When a self-trapped hole center in the peroxide configuration (q = +2) in a low-density (5.24 g/cm³) a-InGaZnO4 model (on atoms within a few Å of an O site at the VBM, initially bonded to Zn (1.83 Å), Zn (1.90 Å) and In (2.11 Å)) is calculated with DD-PBE0 (remark: a learned potential made the glass; not checked against measurements, and a related check on crystals missed; one site in one model), the (+2/0) transition level below the conduction band is 2.68 eV and the (+2/0) transition level above the valence band is 1.13 eV.